Computed values

Compound & Space group & Case & Theory & Result \\
\hline
MgO$_5$V$_2$ & Cmcm, orthorhombic & -1.2% uniaxial strain parallel to [001] & r2SCAN & largest spin moment on one atom 1.023 μB; energy relative to the unstrained cell 0.740 meV/atom; uniaxial stress, positive in tension -1.347 GPa \\
LuOPV & Pmma, orthorhombic & (100) biaxial strain, ε$_∥$ = +2%, ε$_⊥$ = 0 & r2SCAN & largest spin moment on one atom 2.075 μB; energy relative to the unstrained cell 11.33 meV/atom; mean in-plane stress, positive in tension 5.091 GPa \\
ClCoF & P2$_1$/m, monoclinic & moments alternating up-down-up-down & rev-vdW-DF2 & largest spin moment on one atom 2.401 μB; energy relative to the parallel start 175.9 meV per Co atom \\
Br$_5$Li$_2$Ni & Cm, monoclinic & -0.8% (010) biaxial strain & HSE06 & largest spin moment on one atom 0.985 μB \\